Computed values

| Compound | Symmetry | Theory | Result |
|---|---|---|---|
| RbCuC₂ | P4₂/mmc, no. 131 | r2SCAN | elastic shear modulus 14.1 GPa; tensile modulus 36.8 GPa; Poisson's ratio (μ) 0.30; crystallographic density D_x 2.88 g/cm^3; bulk modulus (K) 17.2 GPa; universal anisotropy 29 |
| Hf₂FeSi | Cmcm, no. 63 | r2SCAN | DOS at the Fermi level (SOC included) 0.45 per eV per atom; cohesive energy with SOC 5.84 eV per atom |
| Na₆Be₈O₁₁ | P1̄, no. 2 | r2SCAN | O 2p orbital occupancy per atom 5.1; occupied O 2p band centre relative to the VBM -2.01 eV |
| Cu₂Sb₂S₅ | C2/m, no. 12 | r2SCAN+rVV10 | ⟨q_Bader⟩(Cu) 0.63 e; ⟨q_Bader⟩(Sb) 1.21 e; ⟨q_Bader⟩(S) -0.73 e |
| BaHg(SeO4)2 | R-3 | r2SCAN shifted to the HSE06 gap | n_∞ 1.84; electronic dielectric constant 3.37; refractive index at a wavelength of 589 nm 1.87; optical birefringence (λ → ∞) 0.023; optical birefringence at 589 nm 0.024; Abbe number V_d 38 |
| RaOsO₃ | P6₃/mmc, no. 194 | r2SCAN | NN Os–O separation 2.02 angstrom; NN Ra–O separation 2.93 angstrom |
| MgAgAl | Imma, no. 74 | r2SCAN | elastic constant C11 150 GPa; elastic constant C12 30.3 GPa; elastic constant C13 60.2 GPa; elastic constant C22 164 GPa; elastic constant C23 57.1 GPa; elastic constant C33 132 GPa |
| ScNi₃Zn₉ | C2/m, no. 12 | r2SCAN | Sc 3d orbital occupancy per atom 2.2; occupied Sc 3d band center relative to the Fermi level -1.89 eV; Ni 3d orbital occupancy per atom 9.0; occupied Ni 3d band center relative to the Fermi level -1.89 eV; Zn 3d orbital occupancy per atom 10; occupied Zn 3d band center relative to the Fermi level -7.54 eV |
| Pd6AgZn | C2/m | r2SCAN | Pd 4d PDOS at E_F (states/eV/Pd atom) 1.01; Ag 4d PDOS at E_F (states/eV/Ag atom) 0.086; Zn 3d PDOS at E_F (states/eV/Zn atom) 0.005 |
| Ti₂Pd₈P | Immm, no. 71 | r2SCAN | plasma energy 2.81 eV; √⟨v_F²⟩ 3.91 ×10⁵ m/s; bulk resistivity × electron mean free path 26.3 ×10⁻¹⁶ Ω m²; min. plasma freq. 1.66 eV; largest intraband plasma frequency 3.56 eV; ρλ product along the best axis 16.0 ×10⁻¹⁶ Ω m² |
| Y3Ir2Ag | P4/mmm | r2SCAN | electric field gradient V_zz at Ag 2.34 ×10²¹ V/m²; quadrupole asymmetry parameter for silver 0.00 |
| MgCN₂ | R3̄m, no. 166 | r2SCAN | C 2p orbital occupancy per atom 1.9; occupied C 2p band centre relative to the VBM -5.05 eV; N 2p orbital occupancy per atom 4.2; occupied N 2p band centre relative to the VBM -3.61 eV |